DFT results

Formula; Symmetry; Theory; Remark; Result
hexagonal La3CuGeS7; No. 173; r2SCAN; signs depend on the cell's orientation; "lattice-mediated part of the Pockels coefficient r33 -1.03 pm/V; lattice-mediated part of the Pockels coefficient r51 -0.01 pm/V; lattice-mediated part of the Pockels coefficient r13 0.19 pm/V; lattice-mediated part of the Pockels coefficient r41 0.20 pm/V"
tetragonal CaCu2SiS4; No. 121; r2SCAN; signs depend on the cell's orientation; "lattice-mediated part of the Pockels coefficient r41 1.31 pm/V; lattice-mediated part of the Pockels coefficient r63 0.40 pm/V"
orthorhombic Ag2CdGeS4; No. 33; r2SCAN; signs depend on the cell's orientation; "lattice-mediated part of the Pockels coefficient r33 1.80 pm/V; lattice-mediated part of the Pockels coefficient r13 -1.27 pm/V; lattice-mediated part of the Pockels coefficient r23 -1.22 pm/V; lattice-mediated part of the Pockels coefficient r51 -0.93 pm/V; lattice-mediated part of the Pockels coefficient r42 -0.94 pm/V"
trigonal SrGe4O9; No. 150; r2SCAN; signs depend on the cell's orientation; "lattice-mediated part of the Pockels coefficient r41 0.46 pm/V; lattice-mediated part of the Pockels coefficient r11 0.29 pm/V"
trigonal Pb3Zn3WO6(PO4)2; No. 150; r2SCAN; signs depend on the cell's orientation; "lattice-mediated part of the Pockels coefficient r11 5.45 pm/V; lattice-mediated part of the Pockels coefficient r41 0.38 pm/V"
triclinic Ag2AlAsS4; No. 1; r2SCAN; signs depend on the cell's orientation; "lattice-mediated part of the Pockels coefficient r22 5.46 pm/V; lattice-mediated part of the Pockels coefficient r52 -3.18 pm/V; lattice-mediated part of the Pockels coefficient r63 -3.07 pm/V; lattice-mediated part of the Pockels coefficient r41 -2.16 pm/V; lattice-mediated part of the Pockels coefficient r62 3.51 pm/V; lattice-mediated part of the Pockels coefficient r23 -3.39 pm/V"
GaVO4; I-4; r2SCAN; signs depend on the cell's orientation; "lattice-mediated part of the Pockels coefficient r13 -0.33 pm/V; lattice-mediated part of the Pockels coefficient r41 -0.21 pm/V; lattice-mediated part of the Pockels coefficient r63 0.11 pm/V; lattice-mediated part of the Pockels coefficient r51 0.53 pm/V"
NaHSO4·H2O; Cc; r2SCAN; signs depend on the cell's orientation; "lattice-mediated part of the Pockels coefficient r33 1.15 pm/V; lattice-mediated part of the Pockels coefficient r53 -1.44 pm/V; lattice-mediated part of the Pockels coefficient r31 -1.32 pm/V; lattice-mediated part of the Pockels coefficient r62 -0.91 pm/V; lattice-mediated part of the Pockels coefficient r21 -0.79 pm/V; lattice-mediated part of the Pockels coefficient r23 0.85 pm/V"
CaZnO2; Pna21; r2SCAN; signs depend on the cell's orientation; "lattice-mediated part of the Pockels coefficient r33 -0.11 pm/V; lattice-mediated part of the Pockels coefficient r13 0.89 pm/V; lattice-mediated part of the Pockels coefficient r23 0.39 pm/V; lattice-mediated part of the Pockels coefficient r51 0.24 pm/V; lattice-mediated part of the Pockels coefficient r42 0.12 pm/V"
hexagonal AlSe; No. 187; r2SCAN and r2SCAN+rVV10; signs depend on the cell's orientation; lattice-mediated part of the Pockels coefficient r22 -0.29 pm/V
orthorhombic Y2Ti2O7; No. 36; r2SCAN; signs depend on the cell's orientation; "lattice-mediated part of the Pockels coefficient r33 -8.08 pm/V; lattice-mediated part of the Pockels coefficient r51 -5.64 pm/V; lattice-mediated part of the Pockels coefficient r13 -5.19 pm/V; lattice-mediated part of the Pockels coefficient r42 4.76 pm/V; lattice-mediated part of the Pockels coefficient r23 -1.58 pm/V"
GaAlP2; I-42d; r2SCAN; signs depend on the cell's orientation; "lattice-mediated part of the Pockels coefficient r41 0.48 pm/V; lattice-mediated part of the Pockels coefficient r63 0.48 pm/V"